DFT results

r2SCAN+rVV10//rev-vdW-DF2 gives the reaction [RhCl(PF3)2]2(g) → 2 Rh(s) + 4 PF3(g) + Cl2(g) (remark: this method missed its lab check, putting depositions too far uphill) an electronic reaction energy of 5.17 eV, a reaction free energy with each gas at 1 bar (200 °C) of 1.86 eV, a reaction free energy with each gas at 1 bar (300 °C) of 1.24 eV and a reaction free energy with each gas at 1 bar (400 °C) of 0.63 eV.
rev-vdW-DF2 predicts that the reaction Ru(acac)2(CO)2(g) + chd(g) → Ru(s) + cyclo[CH2CH2CH2CH2CHCH](g) + 3 C2H4(g) + 6 CO(g) (acac: acetylacetonate, chd: 1,3-cyclohexadiene) (remark: this method missed its lab check, putting depositions too far uphill) has an electronic reaction energy of 7.84 eV, a reaction free energy with each gas at 1 bar (200 °C) of 1.26 eV, a reaction free energy with each gas at 1 bar (300 °C) of 0.02 eV and a reaction free energy with each gas at 1 bar (400 °C) of -1.20 eV.
rev-vdW-DF2 predicts that the reaction TiCl4(g) + 13/3 Al(CH3)3(g) + 13/2 H2(g) → Al3Ti(s) + 4/3 AlCl3(g) + 13 CH4(g) (remark: this method missed its lab check, putting depositions too far uphill) has an electronic reaction energy of -9.52 eV, a reaction free energy with each gas at 1 bar (200 °C) of -8.63 eV, a reaction free energy with each gas at 1 bar (300 °C) of -8.67 eV and a reaction free energy with each gas at 1 bar (400 °C) of -8.67 eV.
optB88-vdW//rev-vdW-DF2 predicts that the reaction Ir(C2H4)2(acac)(g) + 47/4 O2(g) → Ir(s) + 9 CO2(g) + 15/2 H2O(g) (acac: acetylacetonate) (remark: this method missed its lab check, putting depositions too far uphill) has an electronic reaction energy of -49.44 eV, a reaction free energy with each gas at 1 bar (200 °C) of -51.46 eV, a reaction free energy with each gas at 1 bar (300 °C) of -51.92 eV and a reaction free energy with each gas at 1 bar (400 °C) of -52.39 eV.
optB88-vdW//rev-vdW-DF2 gives the reaction MoHCp(CO)3(g) + 5 H2O(g) → Mo(s) + 8 CO(g) + 8 H2(g) (remark: this method missed its lab check, putting depositions too far uphill) an electronic reaction energy of 10.00 eV, a reaction free energy with each gas at 1 bar (200 °C) of 1.80 eV, a reaction free energy with each gas at 1 bar (300 °C) of 0.46 eV and a reaction free energy with each gas at 1 bar (400 °C) of -0.89 eV.
r2SCAN+rVV10//rev-vdW-DF2 predicts that NbBr5(g) + 13/4 SiH3N(CH3)2(g) → NbSi2(s) + 5/4 SiBr4(g) + 13/4 CH3NCH2(g) + 13/2 H2(g) (remark: this method missed its lab check, putting depositions too far uphill) has an electronic reaction energy of 3.26 eV, a reaction free energy with each gas at 1 bar (200 °C) of -1.28 eV, a reaction free energy with each gas at 1 bar (300 °C) of -2.06 eV and a reaction free energy with each gas at 1 bar (400 °C) of -2.86 eV.